DFT results

formula  case  functional  result
atomic Ru adsorbed on Ru(0001) precovered with 9.8 NH per nm²  slab area 1.02 × 10⁻¹⁴ cm² per cell  rev-vdW-DF2  net adsorbate charge (Bader partitioning of the electron density) 0.41 e; change in surface work function after adsorption 0.25 eV; wavenumber of the stiffest harmonic adsorbate mode 256 1/cm
CH4 adsorbed at a hydroxylated β-Ga2O3(010) surface with 5.8 singly coordinated and 5.8 bridging OH per nm²  undissociated, 0.73 molecules/nm²  r2SCAN+rVV10  Bader net charge on the adsorbed molecule or its fragments 0.00 e; adsorption-induced vacuum level shift -0.03 eV